## [Rh(OH)2(H2O)4]+ in aqueous media, octahedral, singlet
ωB97M-V/SMD//B3LYP-D4 with no outer waters results
ε_HOMO: -9.577 eV
LUMO energy (may be a diffuse state): 0.430 eV
implicit-solvent free energy of solvation: -360.8 kJ mol⁻¹
electric dipole moment with respect to the center of mass: 6.80 D